H-covered Si(110), reaction SiCl2(g) + H* → SiHCl2* (insertion in a surface bond) at a surface Si atom, 1.25 nm² cell; transition-state theory on ωB97M-V//r²SCAN+rVV10 with a CCSD(T) cluster correction (remark: not checked against measurements); common logarithm of the rate constant in s⁻¹ for the adsorbed reactant to cross the barrier at 800 °C 8.9; common logarithm of the rate constant in s⁻¹ for the adsorbed reactant to cross the barrier at 1000 °C 9.4